Benchmark for Tl2GeS3 (P-1)

Band gap: lab: 2.3 eV | calculated: HSEsol 2.18 eV; DD-r2SCANH with spin-orbit coupling 2.69 eV; HSE06, with r2SCAN's spin-orbit correction 2.13 eV; r2SCAN+rVV10 1.74 eV; an optimally tuned hybrid with spin-orbit coupling 2.37 eV; DFT-r2SCAN 1.95 eV; DFT-HSE06 2.19 eV; DD-RSH-CAM with spin-orbit coupling 2.39 eV
Density: lab: 5.95 g/cm³ (triclinic, calculated from measured cell, X-ray); 5.66 g/cm³ (triclinic, directly measured density); 5.83 g/cm³ (triclinic, directly measured density) | calculated: HSEsol 6.04 g/cm³; DFT-HSE06 5.44 g/cm³; r2SCAN+rVV10 6.06 g/cm³; DFT-r2SCAN 5.75 g/cm³